{"compound": "VCr(010) surface", "space_group": "Cmmm", "system": "6.2 Å film", "method": "DFT-PBEsol", "surface energy [J m⁻²]": 3.18}
{"compound": "CsK2AsO4", "space_group": "I-42m", "system": "(100) surface, 12.7 Å film", "method": "DFT-PBEsol", "surface energy [J m⁻²]": 0.31}
{"compound": "Y2TeSe(11-20) surface", "space_group": "P63/mmc", "system": "10.2 Å film", "method": "PET-MAD-S 1.6 (machine-learned potential)", "surface energy [J m⁻²]": 0.87}
{"compound": "CsLiTeCl6(11-20) surface", "space_group": "P312", "system": "6.6 Å film", "method": "HSE03", "remark": "doubtful: it includes the strain energy of another functional's geometry", "surface energy [J m⁻²]": 0.16}
{"compound": "Pd2AuGa2(100) surface", "space_group": "P4/mbm", "system": "7.1 Å film", "method": "DFT-r2SCAN", "surface energy [J m⁻²]": 1.34}
{"compound": "orthorhombic CaGeO3 perovskite(001) surface", "system": "10.5 Å film", "method": "HISS", "remark": "doubtful: it includes the strain energy of another functional's geometry", "surface energy [J m⁻²]": 1.34}
{"compound": "MoPAs(110) surface", "space_group": "C2/m", "system": "5.9 Å film", "method": "HSE12", "remark": "doubtful: it includes the strain energy of another functional's geometry", "surface energy [J m⁻²]": 1.52}
{"compound": "HgZn2Te3", "space_group": "Imm2", "system": "(010) surface, 6.6 Å film", "method": "MACE-MPA-0 (machine-learned potential)", "surface energy [J m⁻²]": 0.21}